## Rh [R-3m], (0001) surface, 6.5 Å film
rMS-RPBEl results
work function: 4.88 eV
lab value: Rh (Fm-3m): work function = 4.6 eV (photoelectric)

## Pt5Au4 [I4/mmm], (100) surface, 8.5 Å film
DFT-PBEsol results
work function: 5.29 eV

## ScV4Ru5 [P4/mmm], (101) surface, 11.8 Å film
DFT-HSE06 results
work function: 3.88 eV

## TaNbCSe2 [P3m1], 2D sheet, 1-layer
MS-B86bl results
remark: doubtful: the differences between the cells may be largely numerical noise or rounding
work function: 4.92 eV

## YPd2Sb (yttrium palladium antimonide), film with its surfaces parallel to the (11-20) planes, film thickness ~11 Å, plane indexed on the ordered lattice
SG4 results
work function: 3.98 eV

## MgYAl [P-62m], (10-10) surface, 19.0 Å film
HSE12s results
work function: 3.31 eV

## Hf6PtTe2 (hafnium platinum telluride) [P-62m], (10-10) surface plane, film thickness 13.2 Å
rMS-RPBEl results
work function: 3.68 eV

## Nb8Mo intermetallic, film with its surfaces parallel to the (110) planes, approximately 14 Å thick, with Ti on the outermost Nb sites
DFT-r2SCAN results
remark: doubtful
work function: 3.92 eV

## MoMnAs (molybdenum manganese arsenide), film with its surfaces parallel to the (110) planes, thickness ≈ 8 Å, indices referred to the ordered cell, Fe substituted for the outermost Mn
DFT-r2SCAN results
work function: 4.48 eV

## ZrTi5 intermetallic [P-62m], (10-10) surface plane, film thickness 4.4 Å
DFT-r2SCAN results
work function: 3.37 eV

## ordered Hf0.75Zr0.25Fe [P4/mmm], (110) surface plane, film thickness 4.4 Å
DFT-HSE06 results
work function: 3.94 eV

## Ir2Ni intermetallic [Pnma], (001) surface plane, film thickness 7.9 Å
HISS results
work function: 5.06 eV